DFT results

We ran RPBE//rev-vdW-DF2 on the formation of SiH2N(C(CH3)(NCH(CH3)2))(CH(CH3)2)* and H* from SiH3N(C(CH3)(NCH(CH3)2))(CH(CH3)2)* on the (111) surface of copper (remark: a lower, chelated state may have been missed; the reactant is unbound in this method, so this means little) and found that its barrier height from the adsorbed reactant to the transition state is 0.07 eV.
We ran optB88-vdW//rev-vdW-DF2 on the elementary step Hf(HCl)(NH)Cl3* → Hf(NH)Cl3* + HCl* on HfN(100) with mixed Hf/N termination (remark: the same calculation in rev-vdW-DF2 missed its lab check; freeing the products takes more than this barrier; only an estimate, as no saddle converged; a reactant or product has no intact minimum) and found that its barrier height from the adsorbed reactant to the transition state is 0.26 eV.
When the reaction HCOOH* → HCO* + OH* on Ru(0001) precovered with 3.1 Me-amd per nm² (1.59 nm² cell, Me-amd: N,N'-dimethylacetamidinate) is calculated with rev-vdW-DF2 (remark: this method missed its lab check on clean surfaces' barriers), the barrier height from the adsorbed reactant to the transition state is 0.48 eV.
When the reaction Mo(CH3C(O)CC(CH3)O)(acac)* → Mo(acac)* + CH3C(O)CC(CH3)O* on Mo(110) precovered with 11.4 O per nm² (1.75 nm² cell, acac: acetylacetonate) is calculated with rev-vdW-DF2 (remark: this method missed its lab check on clean surfaces' barriers; the layer rearranges into a higher form than its reference, and a lower one may exist; an adsorbed state may be short-lived; the layer has a lower arrangement that the search missed; the barrier may be too low, as DFT didn't follow the whole path), the barrier height from the adsorbed reactant to the transition state is 1.35 eV.
When the surface reaction CH2OH_ads → CH2_ads + OH_ads over Rh(100) is calculated with RPBE//rev-vdW-DF2, the barrier height from the adsorbed reactant to the transition state is 0.82 eV.
We ran rev-vdW-DF2 on the reaction Ir(EtCp)(cod)* → Ir(EtCp)* + cod* on Ir(111) precovered with 5.6 NH per nm² (1.61 nm² cell, cod: 1,5-cyclooctadiene) (remark: this method missed its lab check on clean surfaces' barriers; the layer has a lower arrangement that the search missed; the search may have missed a lower arrangement of the layer; the path may rise further; only an estimate, as no saddle converged; DFT didn't follow the whole path) and found that its barrier height from the adsorbed reactant to the transition state is 2.38 eV and its TS energy vs. gas-phase reactant is 1.25 eV.
When Ru(CH3CH(CH2)CH3)Cl(CO)3* → Ru(CH3C(CH2)CH3)Cl(CO)3* + H* on the Al/Ru-terminated RuAl(110) surface is calculated with r²SCAN+rVV10//rev-vdW-DF2 (remark: the same calculation in rev-vdW-DF2 missed its lab check; a ligand is bound by another atom than usual; the slab's lower magnetic state isn't used), the barrier height from the adsorbed reactant to the transition state is 1.21 eV.
We ran RPBE//rev-vdW-DF2 on the reaction Ni(iPr-amd)2* → Ni(iPr-amd)* + iPr-amd* on Ni/Si-terminated NiSi(111) precovered with 2.6 H per nm² (1.54 nm² cell, iPr-amd: N,N'-diisopropylacetamidinate) (remark: the layer rearranges into a higher form than its reference, and a lower one may exist) and found that its barrier height from the adsorbed reactant to the transition state is 0.01 eV.
We ran RPBE//rev-vdW-DF2 on SiF3N(CH3)2(ads) → N(CH3)2(ads) + SiF3(ads) on C54-TiSi2(131), Si/Ti-terminated, Miller indices referred to axes a < b < c (remark: DFT didn't follow the whole path) and found that its barrier height from the adsorbed reactant to the transition state is 0.45 eV and its TS energy vs. gas-phase reactant is 0.40 eV.
We ran RPBE//rev-vdW-DF2 on the elementary step SiCl2N(CH3)2* → N(CH3)2* + SiCl2* on CoSi2(110) with mixed Co/Si termination and found that its barrier height from the adsorbed reactant to the transition state is 0.71 eV.
When the ring-opening step cyclo[CCHCHCHCH]* → CHCHCHCHC* on the Si-terminated Mo5Si3(110) surface is calculated with RPBE//rev-vdW-DF2, the barrier height from the adsorbed reactant to the transition state is 1.17 eV.
We ran r²SCAN+rVV10//rev-vdW-DF2 on cleavage of CH3N* into CH3* + N* on a D0₂₃ ZrAl3(110) slab terminated by Al (remark: the same calculation in rev-vdW-DF2 missed its lab check) and found that its barrier height from the adsorbed reactant to the transition state is 1.69 eV.
We ran RPBE//rev-vdW-DF2 on the dissociation of adsorbed SiHI3 into adsorbed SiI3 and adsorbed H on the Si-terminated (021) surface of ZrSi2 (c < a < b setting) (remark: the path may rise further; only an estimate, as no saddle converged; the reactant is unbound in this method, so this means little; the top lies below the separated reactants or products) and found that its barrier height from the adsorbed reactant to the transition state is -0.22 eV.
We ran RPBE//rev-vdW-DF2 on the MoSi2(110) surface step CH3C(CH2)CH3(a) → CH3C(CH)CH3(a) + H(a) (tetragonal phase, Mo/Si-terminated) (remark: the reactant is unbound in this method, so this means little) and found that its barrier height from the adsorbed reactant to the transition state is 0.61 eV.
We ran r²SCAN+rVV10//rev-vdW-DF2 on the reaction Ni(CH3C(CH2)CH3)Cl* → NiCl* + CH3C(CH2)CH3* on Al-terminated Ni2Al3(10-11) (remark: the same calculation in rev-vdW-DF2 missed its lab check) and found that its barrier height from the adsorbed reactant to the transition state is 0.85 eV.
When Ta(CH3)NCl2* → Ta(CH3)Cl2* + N* on ε-TaN(10-11) (N-terminated) is calculated with r²SCAN+rVV10//rev-vdW-DF2 (remark: the same calculation in rev-vdW-DF2 missed its lab check; the saddle has no imaginary mode on a rigid slab), the barrier height from the adsorbed reactant to the transition state is 1.29 eV.